| Compound | Symmetry | Case | Method | Lowest optical phonon at the zone centre (negative if imaginary) [cm⁻¹] |
|---|---|---|---|---|
| wurtzite MgSe | - | [1-100] axis strained uniaxially by +0.75% | DFT-PBEsol | 54.00 |
| Ga4AlAs3Sb2 | R3m, No. 160 | +2.4% biaxial (10-10) strain at constant perpendicular cell length | PET-OMAD-S+D3(BJ) (machine-learned potential) | 35.75 |